crystal, symmetry, system, theory, remark, result
"a 3-atom Sb cluster on bare θ-TaN(0001), ending in Ta", -, "lowest form found, unreacted with the surface", r2SCAN+rVV10, this method missed its lab check; the program warned about an electronic state; the slab's magnetism may be an artefact, binding energy per atom relative to isolated adatoms (positive = bound) -0.10 eV; energy released per atom on forming the adsorbed cluster from free gas-phase atoms (positive if exothermic) 5.00 eV
the reactant complex of the gas-phase protolysis RuF5 + (CH3)2NNH2 → Ru(CH3N(CH3)NH)F4 + HF, -, quartet, PW6B95-D3(BJ)//ωB97X-D3(BJ), not checked against measurements; spin-contaminated, relative enthalpy ΔH at 298 K (isolated reactants taken as zero) -179.9 kJ/mol
the reaction Si3H8* → SiH3SiHSiH3* + H* on Si-terminated tetragonal WSi2(112) precovered with 12.9 O per nm², -, 1.24 nm² cell, rev-vdW-DF2, this method missed its lab check on clean surfaces' barriers; the surface itself rearranges; it may split as it lands; may include a further rebuilding of the surface, forward activation barrier from the adsorbed reactant 1.19 eV
hydroxyl-covered monoclinic HfO2(-111) with OH densities of 2.3 nm⁻² (terminal) and 2.3 nm⁻² (bridging), -, "N atom (bonded to 2 C and Si, and to Hf of the surface; one of 2 alike) of intact adsorbed SiH2(NEt2)2, coverage 0.57 per nm²", r2SCAN ΔSCF on r2SCAN+rVV10 geometries, "its lab check passed, but had no case like this", "N 1s core ionization energy (relative to the vacuum level of the surface with no adsorbate, calibrated using one experimental peak) 402.83 eV"
OH-terminated α-cristobalite SiO2(101) with 4.9 single Si-OH groups per nm², -, "loss peak (mostly the bend of OH bonded to Hf and Si) in the infrared difference spectrum (after less before, reacting groups only, field normal to the surface, 20 cm-1 line width) of the step O-HfCl3* + H2 → O-HfHCl2* + HCl (earlier: HfCl4 binds at O-H and loses Cl as HCl), 1.6 nm² cell", r2SCAN+rVV10, not checked against measurements; the product may have lower forms, "lost infrared intensity, normalised to one cell and quoted for a single line of matching height 120 km/mol"
amorphous Ga-Zn oxide (Ga:Zn = 2:1), -, "O atom (bonded to 2 Ga and 1 Zn; 3.77 Å from the defect) at an O vacancy with one H 2.8 Å away (charge -1; as H on metal; the missing O was bonded to 2 Ga and 1 Zn; the metals nearest to the vacant site are Ga at 1.5 Å, Ga at 1.5 Å, Zn at 2.6 Å, Ga at 3.5 Å and Zn at 3.5 Å)", DFT (r2SCAN), "not checked against measurements; a learned potential made the glass; metals trap two of the electrons; without the cell's charged background, about 0.2 eV higher per unit of positive charge; with the core hole its sign may differ", initial-state O 1s core-level binding energy shift relative to the O average in the defect-free film 0.08 eV; initial-state oxygen 1s core-electron binding energy minus that of the same atom without the defect -0.20 eV
H2* → 2 H* on EtCp-precovered Ir(211) (2.2 EtCp/nm²), -, 1.82 nm² cell, r2SCAN+rVV10//rev-vdW-DF2, the same calculation in rev-vdW-DF2 missed its lab check on clean surfaces' barriers; any barrier to entering the layer is left out; the saddle is mainly another motion than the bond's breaking; the top lies below the separated reactants or products, TS energy vs. gas-phase reactant -0.07 eV
glassy ZrO2, -, "reaction Zr-O + H2S → Zr-SH + H-O of one molecule with one Zr-O bond, at one 2.18 Å bond picked as typical, with the attacked Zr bonded to 7 O, and the leaving O to 3 Zr at angles of 102° and 103° to the bond", PBE0-D3(BJ) on r2SCAN+rVV10 geometries, "barely checked against measurements; a learned potential made the glass; other bonds change too; probably about 0.2 eV too low, to judge by coupled cluster on molecules; the search is unsure in glasses with a metal; the attacked bond doesn't fully break; a higher saddle may lie on the way", saddle-point energy (isolated molecule + pristine glass taken as zero) 3.79 eV; activation energy E_a from the lowest-energy pre-reaction state at the bond 0.51 eV
rutile TiO2 with 1 Nd for Ti and 1 interstitial H in 16 formula units, -, "lowest arrangement found, stress-free, space group P1, the ideal rutile cell's axes a ≤ b, single domain at 0 K and fixed strain", DFT (PBEsol), "the same calculation in r2SCAN+rVV10 missed its lab check; the rutile cell is partly reconstructed; the rutile cell can't hold a distortion that may lower it; the cell is polar, so this may be a frozen ferroelectric's response; undoped rutile TiO2 comes out much too soft", minimum eigenvalue of the total (electronic + ionic) dielectric tensor 109; principal static dielectric constant ε_2 (ε_1 ≤ ε_2 ≤ ε_3) 175; largest principal static dielectric constant 269
bilayer of WSiGeN4 (N-Si-N-W-N-Ge-N from the bottom) on WSiGeN4 (N-Ge-N-W-N-Si-N from the bottom) in AbBcBbA BcCaCcB stacking, -, "sites lettered from the bottom, anions in capitals", optB86b-vdW, not checked against measurements, absolute VBM position (referenced to the vacuum above) -5.501 eV; E_CBM w.r.t. the vacuum above the top surface -3.996 eV
amorphous Al2O3, -, "one triplet O2 molecule, at one cell's lowest site, centred 2.23 Å from the nearest atom of the undisturbed glass, closest contact O to O 2.41 Å", r2SCAN on r2SCAN+rVV10 geometries, not checked against measurements; a learned potential made the glass; the search can miss sites where the gas takes an electron or reacts, "solution energy E_sol (gas-phase reference, negative = bound) 0.84 eV"
4H-SiC, -, "(O_C–C_Si) defect complex, 4H polytype, charge +1, spin 1/2, on the hexagonal site of C and the quasi-cubic site of Si, about Cs symmetry, nucleus: O with 3 Si at 1.83 Å, part of the defect, 2.79 Å from the atom with the most spin", DD-PBE0 on HSE06 geometries, -, ¹⁷O A_iso -35.4 MHz; ¹⁷O anisotropic HFCC A_aniso (A∥ = A_iso + 2A_aniso) -1.33 MHz; nuclear quadrupole coupling constant of ¹⁷O 6.62 MHz; N↑ − N↓ in the atom's Voronoi cell 0.018 electrons
HI* + O* → OH* + I* on Cu(111), -, -, RPBE//rev-vdW-DF2, "probably too high; no saddle, as the path falls straight to the products; the top lies below the separated reactants or products", "barrier along the proposed path, relative to the separately adsorbed reactants -0.02 eV"
uncovered (111) face of rhodium, -, "band of the skeletal bend at Ni bonded to three C and three Rh (mixed with the skeletal bend at C bonded to Ni and O; Rh-C stretch of C bonded to Ni, O and Rh; one mode per cell) at the reacting site after the step Ni(CO)4 → Ni(CO)3* + CO*, 1.0 nm² cell", rev-vdW-DF2, not checked against measurements; the product may have lower forms, IR band intensity per simulation cell (electric field along the surface normal) 0.0 km/mol
zinc-blende GaP, F-43m, "vacancy of P, net spin 0 μB at charge +3 and 1 μB at charge +2", DFT (r2SCAN), one charge is never the lowest (negative U); one charge would lose its carrier to a band; such values missed their lab check, "Franck–Condon relaxation energy in charge state +3 after a vertical transition from charge state +2 0.41 eV; Huang–Rhys factor in charge state +3, starting from the geometry of charge state +2 29; effective phonon energy ħΩ in charge state +3, along the +3/+2 configuration coordinate 14 meV; Franck–Condon relaxation energy in charge state +2 after a vertical transition from charge state +3 0.34 eV; Huang–Rhys factor in charge state +2, starting from the geometry of charge state +3 26; effective phonon energy ħΩ in charge state +2, along the +3/+2 configuration coordinate 13 meV"
gas-phase formation of W(OH)4Br and HBr from W(OH)3Br2 and H2O by protonolysis, -, -, ωB97X-D3(BJ), -, "W–Br bond distance (reacting bond, first reactant) 2.56 Å; Mayer bond index for the W-Br bond that reacts in the first reactant 0.79; Hirshfeld charge of W in the first reactant 0.69 e; r(H-O) for the reacting bond of reactant 2 0.96 Å; Mayer bond order of the second reactant's reacting hydrogen–oxygen bond 1.00"